First-principles data

With PBEsol+D3, we obtain for Ga2TeSe in R3m, #160 a lowest zone-center optical phonon frequency (negative if imaginary) of 50.73 cm⁻¹.